Calculated properties

Q: What does DFT (PBEsol) give for Ruddlesden-Popper Ba4Ti3O10 ((001) film at -2% biaxial strain, space group Fmm2, the ideal Ruddlesden-Popper cell's axes a ≤ b, single domain at 0 K and fixed strain) (remark: the same calculation in r2SCAN+rVV10 missed its lab check; functionals disagree on whether it's polar; the soft mode is very sensitive to the pseudopotentials; the cell is polar, so this may be a frozen ferroelectric's response)?
A: The out-of-plane differential permittivity averaged over fields from −1 to +1 MV/cm is 60.5, the P(1 MV/cm) − P(0) along the film normal is 5.27 μC cm⁻² and the energy stored per unit volume at a through-thickness field of 1 MV/cm is 2.62 J/cm³.

Q: What does r²SCAN+rVV10 on r²SCAN geometries give for (111) cleavage through a layer of substitutional Nb on Co sites in CoSi2 (Fm-3m, cubic) (fluorite (C1) structure, 2.05 Nb atoms/nm², i.e. 1 per 4 primitive cells of the cleavage plane, no net charge in the cell, fracture between atomic planes separated by 1.53 Å, both surfaces terminated by Si) (remark: not checked against measurements)?
A: The change in relaxed work of separation per Nb atom (bulk-to-surface segregation energy, negative if embrittling) is -1.29 eV, the relative change in relaxed cleavage energy compared with the pristine crystal is -11.0 % and the relaxed work of separation W_sep (both surfaces combined) is 3.42 J m-2.

Task: estimate the r²SCAN+rVV10 on rescaled r²SCAN geometries result for P trapped at a vacancy of Mo in MoN (Pnma) (P next to 3 N, including the vacancy's formation, P taken from P2 gas, removed Mo referred to the pure element) (remark: not checked against measurements; the defect's cell may have distorted, which slightly raises its energy).
Answer: solution energy E_sol excluding zero-point energy 2.57 eV and dissolution energy with r2SCAN zero-point correction 2.61 eV

Task: estimate the DD-r²SCAN result for substitutional bismuth on the yttrium site in cubic Y2O3 (Ia-3, cubic) (yttrium site having 6 oxygen neighbours, mean distance 2.28 Å, excess of spin-up over spin-down worth 0 μB at charge 0 and 1 μB at charge -1) (remark: one charge is never the lowest (negative U); such values missed their lab check).
Answer: vertical luminescence energy for conduction-band electron capture, initial defect charge 0 0.19 eV and vertical defect-to-conduction-band transition energy, initial charge -1 2.82 eV

Task: estimate the hybrid DFT (HSE06) result for substitutional rhodium on the titanium site in rutile TiO2 (charge +2, spin 3/2, about C2 symmetry, nucleus: O with 3 Ti at 1.93 to 1.99 Å, 4.5 Å from the atom with the most spin, mean of 4 alike) (remark: the ground state is unsure).
Answer: isotropic ¹⁷O HFCC -0.46 MHz, ¹⁷O anisotropic HFCC A_aniso (A∥ = A_iso + 2A_aniso) -0.71 MHz, local spin population from Voronoi analysis 0.010 electrons and local p-channel spin population (PAW-sphere projection) 0.009 electrons

Task: estimate the harmonic transition-state theory on r²SCAN+rVV10//rev-vdW-DF2 result for the reaction Al(Me-amd)(C2H5)2* → Al(Me-amd)(C2H5)* + C2H5* on Al-terminated Ni2Al3(10-11) (Me-amd: N,N'-dimethylacetamidinate) (remark: the same calculation in rev-vdW-DF2 missed its lab check on barriers; further bonds break past the saddle).
Answer: log10(k_f/s⁻¹) at 200 °C 5.8, log10(k_f/s⁻¹) at 300 °C 7.3, log10(k_f/s⁻¹) at 400 °C 8.3, log10 of the reverse rate constant in s⁻¹ at 300 °C, per site at unit coverages -1.2 and reactive sticking coefficient at 300 °C (log10) 0.0

Q: What does PBEsol ΔSCF on r²SCAN+rVV10 geometries give for an O atom (bonded to O and 2 Zn of the surface) of adsorbed atomic O on (0001)-oriented wurtzite-phase ZnO, surface-hydroxylated to 5.6 bridging OH groups/nm² (surface coverage 0.92 nm⁻²) (remark: the slab has an unscreened polarization field; the slab's own field lowers the top's lines by roughly 0.2 eV against the substrate's; a bond of the surface opens; less sure, as electrons probably drifted into a level that the hole pulls down)?
A: The O 1s binding energy (referenced to the vacuum level of the adsorbate-free surface, calibrated to one measured line) is 534.87 eV and the O 1s relative binding energy (substrate line set to zero) is 1.34 eV.

Q: What does DFT (r2SCAN) give for substitutional antimony on the boron site in c-BAs (spin magnetic moments of 1 and 0 μB in charge states +1 and 0, respectively) (remark: from an extrapolated curve; such barriers missed their lab check, and real ones can be far lower)?
A: The classical hole capture barrier at charge 0 from the configuration coordinate diagram is 0.93 eV.

Q: What does DFT (r2SCAN) give for an O atom (bonded to 3 In; 3.78 Å from the defect) at interstitial H (charge +1; as a hydroxyl; nearest metals In at 2.4 Å, In at 2.6 Å, Zn at 2.8 Å, In at 2.8 Å and In at 2.8 Å) in non-crystalline In-Zn oxide of metal composition In:Zn = 5:1 (remark: such values missed their lab check; a learned potential made the glass)?
A: The oxygen-17 quadrupolar coupling C_Q is 5.31 MHz and the η (EFG) is 0.38.

Task: estimate the DFT (r2SCAN) result for an unsupported 0.76-nm-thick nanosheet with (111) faces, made of CoSi (P213, cubic) (non-symmetric slab of 12 atomic layers, top terminated by Co at 0.71 Å above the next Si plane, ordered Cl adsorbate layer at 3 atoms/nm² on that face) (remark: magnetic here, unlike the bulk, perhaps spuriously; functionals differ widely on its moments).
Answer: largest local magnetic moment on any atom 1.17 μ_B, lowest site magnetic moment (largest moment taken as positive) -0.04 μ_B and summed site magnetic moments Σm_i per 25-atom cell 9.54 μ_B

Task: estimate the r²SCAN + transition-state theory result for interstitial H in amorphous In-Hf oxide (In:Hf = 5:1) (155-atom sample no. 6) (remark: a learned potential made the glass; not checked against measurements).
Answer: proton diffusivity relative to that of the deuteron at 100 °C 1.4, proton diffusivity relative to that of the deuteron at 200 °C 1.3, proton diffusivity relative to that of the deuteron at 300 °C 1.3 and proton diffusivity relative to that of the deuteron at 400 °C 1.2

Q: What does DFT (r2SCAN) give for an O atom (bonded to 1 Ga and 2 Zn; 3.70 Å from the defect) at an O vacancy holding one H (charge +1; as H on metal; the missing O was bonded to 2 Ga and 1 Zn; nearest metals Zn at 1.9 Å, Ga at 2.0 Å, Ga at 2.4 Å, Zn at 3.2 Å and Ga at 3.3 Å) in non-crystalline Ga-Zn oxide of metal composition Ga:Zn = 1:2 (remark: such values missed their lab check; a learned potential made the glass)?
A: The oxygen-17 quadrupolar coupling C_Q is 5.20 MHz and the η (EFG) is 0.33.

Task: estimate the harmonic transition-state theory on r²SCAN+rVV10//rev-vdW-DF2 result for the reaction SiH3Cl* → SiH3* + Cl* on Si-terminated C54-TiSi2(111) precovered with 5.9 I per nm² (1.36 nm² cell) (remark: the same calculation in rev-vdW-DF2 missed its lab check on clean surfaces' barriers; the surface itself rearranges; the layer has a lower arrangement that the search missed; the path may rise further; only an estimate, as no saddle converged).
Answer: log10 of the reverse rate constant in s⁻¹ at 300 °C, per site at unit coverages 6.0

Task: estimate the r²SCAN+rVV10 result for a loss peak (mostly the symmetric C-H stretch of CH3 bonded to Si) in the infrared difference spectrum (after less before, reacting groups only, field normal to the surface, 20 cm-1 line width) of the step O-SiMe3* + ZrCl4 → O-ZrCl3* + SiMe3Cl (earlier: SiMe3(NMe2) binds at O-H and loses NMe2 as HNMe2) on α-cristobalite SiO2(101) with 4.9 single silanols per nm² (1.6 nm² cell) (remark: not checked against measurements; the product may have lower forms).
Answer: I_IR lost per cell (one line of equal height) 2.1 km/mol

Q: What does HSE06 on r²SCAN geometries give for an In atom (bonded to 5 O; 3.99 Å from the defect) at interstitial H (charge -1; as a hydroxyl; nearest metals Ga at 2.4 Å, Ga at 2.5 Å, Ga at 2.5 Å, In at 2.9 Å and Ga at 3.2 Å) in non-crystalline In-Ga oxide of metal composition In:Ga = 1:2 (remark: such values missed their lab check, which had only other elements; a learned potential made the glass; metals trap two of the electrons, and in HSE06 such forms are almost never as stable as charge +1)?
A: The quadrupole coupling constant C_Q of ¹¹⁵In is -347 MHz.

Task: estimate the G0W0@ωB97X-D3(BJ)//ωB97X-D3(BJ) result for gaseous W(CO)3 (name: tricarbonyltungsten) (remark: not checked against measurements).
Answer: binding energy of occupied level 7, counted from the highest, with levels of like energy grouped 17.8 eV, binding energy of occupied level 8, counted from the highest, with levels of like energy grouped 18.4 eV and binding energy of occupied level 9, counted from the highest, with levels of like energy grouped 33.3 eV